First-principles data

r2SCAN+rVV10 run on In2Se3-oct/PtTe2 heterobilayer (remark: unreliable, as it has next to no gap) finished: binding energy = 15.03 meV/Å², spacing = 3.519 Å, interface dipole = 0.39 eV